First-principles data

hexagonal ZrB2 (P6/mmm, no. 191), interstitial silver diffusion / PBEsol on r2SCAN geometries (remark: not checked against measurements; may not be converged with the cell's size; a lower path may be missing) / solution energy at the highest saddle point, relative to bulk Ag 13.36 eV
hexagonal Hf (P63/mmc, no. 194), interstitial palladium diffusion / optB86b-vdW on r2SCAN geometries (remark: not checked against measurements) / solution energy at the highest saddle point, relative to bulk Pd 1.82 eV